Simulation summary

Compound; Space group; Functional; Electron energy at the onset of rapid impact ionization from G0W0 [eV]; Calculated G₀W₀ QP energy gap taken as input to the ionization rates [eV]; Onset energy of fast impact ionization for holes (G0W0) [eV]; one-shot GW lifetime of electrons 15 eV above the bottom of the conduction band [fs]
ScInSe3; Cmc21; G0W0@r2SCAN; 5.1; 1.71; 3.8; 0.52